{"compound": "GaCdSm", "space_group": "P-62m", "method": "r2SCAN", "rms thermal displacement of Sm atoms parallel to c at 298 K [Å]": 0.082, "root-mean-square displacement of samarium perpendicular to the c axis at 298 K [Å]": 0.084, "rms thermal displacement of Cd atoms parallel to c at 298 K [Å]": 0.100, "root-mean-square displacement of cadmium perpendicular to the c axis at 298 K [Å]": 0.092, "rms thermal displacement of Ga atoms parallel to c at 298 K [Å]": 0.087, "root-mean-square displacement of gallium perpendicular to the c axis at 298 K [Å]": 0.089}
{"compound": "SnNiF4", "space_group": "C2", "method": "r2SCAN+U+rVV10", "remark": "has imaginary modes; without LO-TO splitting", "top zone-centre optical mode [cm^-1]": 530}
{"compound": "Al2GaP3", "space_group": "Cc", "method": "r2SCAN", "F_vib including zero-point energy at 50 K [meV atom⁻¹]": 54, "F_vib including zero-point energy at 100 K [meV atom⁻¹]": 52, "F_vib including zero-point energy at 200 K [meV atom⁻¹]": 42, "F_vib including zero-point energy at 298 K [meV atom⁻¹]": 23, "F_vib including zero-point energy at 600 K [meV atom⁻¹]": -73, "F_vib including zero-point energy at 1000 K [meV atom⁻¹]": -258}
{"compound": "CaV2O9P2", "space_group": "Pnma", "method": "r2SCAN+U", "upper limit of the phonon spectrum [cm^-1]": 1254, "highest zone-center longitudinal optical phonon frequency [cm^-1]": 1254, "first moment of the normalized phonon density of states [cm^-1]": 475, "Debye temperature ΘD based on the mean phonon frequency ⟨ω⟩ [K]": 912, "largest phonon band gap [cm^-1]": 266, "zero-point energy (ZPE) [meV atom⁻¹]": 88.4}
{"compound": "CuTi3O", "space_group": "Cmcm", "method": "r2SCAN", "electrical resistivity along the a axis at 300 K [uOhm cm]": 47, "resistivity ρb at T = 300 K [uOhm cm]": 220, "ρc(300 K) [uOhm cm]": 120}
{"compound": "Fe2Cu2Ge4O13", "space_group": "P21/m", "method": "r2SCAN+U and HSE06", "frequency of the strongest IR mode [cm^-1]": 705, "intensity of the strongest IR band [km/mol]": 2338, "combined IR intensity of all vibrational modes [km/mol]": 14141, "maximum polar-mode LO frequency ωLO [cm^-1]": 1027}
{"compound": "Al2Sr2GeO7", "space_group": "P21", "method": "r2SCAN", "V/N [Å3/atom]": 14.0}
{"compound": "2H-WSe2", "space_group": "P63/mmc", "method": "r2SCAN+rVV10", "W root mean square displacement (1D RMSD) at 298 K [Å]": 0.065, "Se root mean square displacement (1D RMSD) at 298 K [Å]": 0.072}
{"compound": "antiperovskite RhFe3N", "space_group": "Pm-3m", "method": "PBEsol", "λep (minority spin)": 0.82, "transport EPC parameter in the minority spin channel": 0.85}
{"compound": "Sr2NiWO6", "space_group": "I4/m", "method": "r2SCAN+U", "F_vib including zero-point energy at 50 K [meV atom⁻¹]": 60, "F_vib including zero-point energy at 100 K [meV atom⁻¹]": 58, "F_vib including zero-point energy at 200 K [meV atom⁻¹]": 46, "F_vib including zero-point energy at 298 K [meV atom⁻¹]": 26, "F_vib including zero-point energy at 600 K [meV atom⁻¹]": -71, "F_vib including zero-point energy at 1000 K [meV atom⁻¹]": -256}
{"compound": "Ag6SiF12", "space_group": "R-3", "method": "r2SCAN", "remark": "without LO-TO splitting", "top zone-centre optical mode [cm^-1]": 679}
{"compound": "InSr2SbO6", "space_group": "P21/c", "system": "evaluated at temperature T = 300 K", "method": "r2SCAN", "lattice thermal conductivity κL of an individual 100 nm crystallite along the a axis [W/m-K]": 2.8, "lattice thermal conductivity along the b axis within a single 100 nm grain [W/m-K]": 2.9, "lattice thermal conductivity along the c axis within a single 100 nm grain [W/m-K]": 2.9}
{"compound": "ordered Cd0.5Zn0.5SnSb2", "space_group": "I-4", "system": "evaluated at temperature T = 600 K", "method": "r2SCAN+rVV10", "50% thermal conductivity accumulation frequency [cm^-1]": 26, "90% thermal conductivity accumulation frequency [cm^-1]": 72}
{"compound": "LaCN2F", "space_group": "Cmcm", "system": "holes", "method": "HSE06 with spin–orbit coupling", "Seebeck coefficient at 300 K and a carrier concentration of 1e+18 cm⁻³ [μV/K]": 490, "Seebeck coefficient at 300 K and a carrier concentration of 1e+19 cm⁻³ [μV/K]": 294, "Seebeck coefficient at 300 K and a carrier concentration of 1e+20 cm⁻³ [μV/K]": 122, "Seebeck coefficient at 300 K and a carrier concentration of 1e+21 cm⁻³ [μV/K]": 33}
{"compound": "VO2F (vanadium dioxyfluoride)", "space_group": "Cc", "method": "r2SCAN", "F_vib including zero-point energy at 50 K [meV atom⁻¹]": 73, "F_vib including zero-point energy at 100 K [meV atom⁻¹]": 72, "F_vib including zero-point energy at 200 K [meV atom⁻¹]": 63, "F_vib including zero-point energy at 298 K [meV atom⁻¹]": 48, "F_vib including zero-point energy at 600 K [meV atom⁻¹]": -35, "F_vib including zero-point energy at 1000 K [meV atom⁻¹]": -199}
{"compound": "hexagonal Sb2Te", "space_group": "P-3m1", "method": "r2SCAN+rVV10", "linear strain along a (%) per 1% increase in volume": 0.12, "relative change in cell parameter c (%) for a relative volume change of 1%": 0.76}
{"compound": "V4SiSe4S4", "space_group": "F-43m", "method": "r2SCAN", "average phonon frequency of the V atoms [cm^-1]": 228, "average phonon frequency of the Si atoms [cm^-1]": 344, "average phonon frequency of the Se atoms [cm^-1]": 157, "average phonon frequency of the S atoms [cm^-1]": 271}
{"compound": "Pt2LaB", "space_group": "P6222", "system": "holes", "method": "r2SCAN with spin–orbit coupling", "remark": "The undoped crystal's own electrons and holes change the coefficient by 10 μV/K or more up to 10²¹ per cm³ at 300 K, up to 10²¹ at 600 K and up to 10²¹ at 900 K, and the second set's often at heavier doping and lower temperature too. Those values, of which some even have their sign reversed, hang on the overlap, and on giving electrons and holes the same relaxation time. r2SCAN can close a real gap. HSE06 gives these bands no gap", "Seebeck coefficient at 900 K and a carrier concentration of 1e+18 cm⁻³ [μV/K]": -3, "Seebeck coefficient at 900 K and a carrier concentration of 1e+19 cm⁻³ [μV/K]": -3, "Seebeck coefficient at 900 K and a carrier concentration of 1e+20 cm⁻³ [μV/K]": -3, "Seebeck coefficient at 900 K and a carrier concentration of 1e+21 cm⁻³ [μV/K]": -1}
{"compound": "InPS4", "space_group": "I-4", "method": "r2SCAN", "rms thermal displacement of In atoms parallel to c at 298 K [Å]": 0.127, "root-mean-square displacement of indium perpendicular to the c axis at 298 K [Å]": 0.116, "rms thermal displacement of P atoms parallel to c at 298 K [Å]": 0.108, "root-mean-square displacement of phosphorus perpendicular to the c axis at 298 K [Å]": 0.107, "rms thermal displacement of S atoms parallel to c at 298 K [Å]": 0.142, "root-mean-square displacement of sulfur perpendicular to the c axis at 298 K [Å]": 0.124}
{"compound": "Al2(CN2)3", "space_group": "R-3c", "system": "electrons", "method": "HSE06 with spin–orbit coupling", "peak τ-scaled power factor σS²/τ at 300 K [×10¹⁰ W/(m K² s)]": 4.1, "peak τ-scaled power factor σS²/τ at 600 K [×10¹⁰ W/(m K² s)]": 12, "peak τ-scaled power factor σS²/τ at 900 K [×10¹⁰ W/(m K² s)]": 23}
{"compound": "monoclinic zinc orthoborate", "experiment": "Zn3(BO3)2 (phase not stated): refractive index = 1.669 (at 589 nm, least principal value)", "method": "HSE06", "high-frequency dielectric constant ε∞": 2.89, "refraction index": 1.70, "birefringence Δn": 0.101, "electronic zero-frequency reflectivity R(0)": 0.067, "electronic polarizability αe [Å³ per formula unit]": 11.3}
{"compound": "Cu2Bi2O2SeS", "space_group": "P4mm", "method": "r2SCAN", "maximum squared thickness-shear coupling factor [%]": 0.8, "largest effective transverse piezoelectric coefficient of a clamped film [C/m²]": 0.32, "maximum harvesting FOM (e31,f)²/(ε_0ε_r) [GPa]": 0.11}
{"compound": "ordered Hf0.5Zr0.5Se0.5S2.5", "space_group": "Pm", "method": "r2SCAN+rVV10", "specific heat at constant volume at 298 K [J g⁻¹ K⁻¹]": 0.351}
{"compound": "Sr2BaO3", "space_group": "P-3m1", "system": "holes", "method": "HSE06 with spin–orbit coupling", "peak τ-scaled power factor σS²/τ at 300 K [×10¹⁰ W/(m K² s)]": 44, "peak τ-scaled power factor σS²/τ at 600 K [×10¹⁰ W/(m K² s)]": 71, "peak τ-scaled power factor σS²/τ at 900 K [×10¹⁰ W/(m K² s)]": 73}